Computed values

crystal, case, functional, remark, result
"SiH on Ni-terminated δ-Ni2Si(100), indexed with b < a < c", -, rev-vdW-DF2, -, "d_min(Si–Ni), adsorbate Si to surface Ni 2.33 angstrom; shortest bond from adsorbate Si to surface Si 2.52 angstrom; Si–H bond length in the adsorbate 1.49 angstrom"
atomic Si adsorbed on Si-terminated NiSi2(111), -, rev-vdW-DF2, -, "d_min(Si–Ni), adsorbate Si to surface Ni 2.48 angstrom; shortest bond from adsorbate Si to surface Si 2.50 angstrom"
SiH4 adsorbate on the clean (100) surface of nickel, "coverage 1.04 per nm², reacted: split into SiH (on Ni) and 3 × H (on Ni), 3 Si-H bonds opened", r2SCAN+rVV10, -, d_min(Si_ads-Ni_surf) 2.19 angstrom; d_min(H_ads-Ni_surf) 1.76 angstrom
Ni/Si-terminated NiSi(111) with adsorbed Si2H6, -, rev-vdW-DF2, "some starts fell apart, so it may be short-lived", "d_min(Si–Ni), adsorbate Si to surface Ni 2.34 angstrom; shortest bond from adsorbate Si to surface Si 2.82 angstrom; d_min(H–Ni), adsorbate H to surface Ni 1.59 angstrom; longest Si-H bond length in the adsorbate 1.70 angstrom; r(Si–Si) within the adsorbate 2.36 angstrom"
SiH3(NiPr2) adsorbed on the clean NiAl(110) surface, "coverage 1.08 per nm², intact", r2SCAN+rVV10, "partly dissociated, with a bond stretched by over 18%", d_min(Si_ads-Ni_surf) 2.28 angstrom; d_min(H_ads-Ni_surf) 1.53 angstrom; largest Si-H bond length change upon adsorption 0.276 angstrom; largest Si-N bond length change upon adsorption 0.032 angstrom; largest C-N bond length change upon adsorption 0.019 angstrom